When CoSnF7 (space group No. 2) is calculated with HSE06+D3, the theoretical minimum direct energy gap is 3.85 eV and the density is 4.17 g/cm³.

When Cs2TeI4Cl2 (space group No. 12) is calculated with HSE, the theoretical Eg is 2.19 eV.

We ran r²SCAN on CaLaO2 (space group R-3m) and found that its formation energy is -3.06 eV/atom.

We ran r²SCAN+rVV10 on Mg3O2(TeO3) (space group No. 4) and found that its energy above the convex hull of competing phases is 84 meV per atom and its E_coh per atom is 4.83 eV/atom.